Crystal, Symmetry, Case, Theory, Result, experimental value
Tl4YAgTe4, No. 11, -, r2SCAN+rVV10, mass per unit volume 7.62 g/cc; E_coh 3.32 eV atom⁻¹, -
CsRbMg2Bi2, No. 99, -, r2SCAN+rVV10, mass per unit volume 5.19 g/cc; energy above the lowest-energy combination of other phases 4 meV atom⁻¹; E_coh 2.35 eV atom⁻¹, -
rhombohedral PbZrO3, No. 161, -, DFT-r2SCAN, mass per unit volume 7.89 g/cc; energy above the lowest-energy combination of other phases 33 meV atom⁻¹; E_coh 6.12 eV atom⁻¹, PbZrO3 (Pbam): density 8.3 g/cm³
Cs3IO(IO3)2, No. 1, -, r2SCAN+rVV10, mass per unit volume 5.06 g/cc; E_coh 3.13 eV atom⁻¹, -
Y2Ti2O5Se2, I4/mmm, -, DFT-r2SCAN, mass per unit volume 4.89 g/cc; energy above the lowest-energy combination of other phases -7 meV atom⁻¹; E_coh 6.45 eV atom⁻¹, -
CoRhO4, No. 10, -, DFT-r2SCAN, mass per unit volume 6.64 g/cc; energy above the lowest-energy combination of other phases 10 meV atom⁻¹; E_coh 4.61 eV atom⁻¹; Fermi-level density of states 0.26 per eV per atom, -
NbAl4, No. 139, -, DFT-r2SCAN, mass per unit volume 4.22 g/cc; energy above the lowest-energy combination of other phases 44 meV atom⁻¹; E_coh 4.50 eV atom⁻¹; Fermi-level density of states 0.19 per eV per atom, -
TcSBr, No. 216, without spin polarization, r2SCAN+rVV10, mass per unit volume 5.51 g/cc; E_coh 4.31 eV atom⁻¹; Fermi-level density of states 0.488 per eV per atom, -
KBa2GdO4, No. 121, -, DFT-r2SCAN, mass per unit volume 5.94 g/cc; energy above the lowest-energy combination of other phases 300 meV atom⁻¹; E_coh 5.08 eV atom⁻¹, -
Cr3OsO8, No. 65, -, DFT-r2SCAN, mass per unit volume 6.62 g/cc; energy above the lowest-energy combination of other phases -18 meV atom⁻¹; E_coh 5.39 eV atom⁻¹; Fermi-level density of states 0.15 per eV per atom, -
LiBaBi, No. 129, -, r2SCAN+rVV10, mass per unit volume 6.07 g/cc; energy above the lowest-energy combination of other phases -69 meV atom⁻¹; E_coh 3.16 eV atom⁻¹, -
CuZn2GaSe4, I-4, -, DFT-r2SCAN, mass per unit volume 5.40 g/cc; energy above the lowest-energy combination of other phases 7 meV atom⁻¹; E_coh 3.18 eV atom⁻¹, -